vacancy-compensated Sc-doped Pca2₁ Hf0.5Zr0.5O2, Sc on 6.25% of cation sites and vacancies on 1.56% of O sites, (001) film, 0% biaxial strain, one Hf15Zr15Sc2O63 SQS by HSE06 on r2SCAN+rVV10 geometries (remark: not checked against measurements) → calculated electronic band gap (counting any defect levels) 5.0 eV
gaseous HfCp(OMe), name: (cyclopentadienyl)(methoxo)hafnium by PBE0-D3(BJ)//ωB97X-D3(BJ) (remark: not checked against measurements) → vertical IE 6.18 eV, adiabatic ionization energy 5.78 eV, vertical electron affinity 0.24 eV, adiabatic electron affinity EA_ad 0.29 eV, VDE (anion) 0.30 eV
a-Al2O3 (7.2 OH/nm²), inhibitor layer of acetic acid (bound by AcOH + OH* → C2H3O2* + H2O), slab cell with a surface area of 1.11 nm² by ωB97M-V//r2SCAN+rVV10 (remark: r2SCAN+rVV10 missed its lab check on layers' densities and losses; one patch of a glass that a learned potential made; the slab has a lower form) → reaction energy per added molecule from 0 to 0.9 per nm² -0.88 eV, reaction energy per added molecule from 0.9 to 1.8 per nm² -0.68 eV, reaction energy per added molecule from 1.8 to 2.7 per nm² -0.82 eV, reaction energy per added molecule from 2.7 to 3.6 per nm² -0.25 eV, reaction energy per added molecule from 3.6 to 4.5 per nm² 0.32 eV
the second transition state in the aqueous cleavage of the V-O bond of VO(OH)2-OVO(OH)2 (a cluster model of V2O5) by HF2⁻, 3 further explicit waters, etchant at 1 mol/L, a path on which the metal first binds the new group; at this point: V-F forms and H transfer by ωB97M-V/SMD//B3LYP-D4 → V–O(leaving group) Wiberg bond index 0.58, intrinsic atomic orbital (IAO) charge on the V center 1.46 e, leaving-oxygen IAO charge -0.74 e, bond order (Wiberg) of the nascent V–F bond 0.10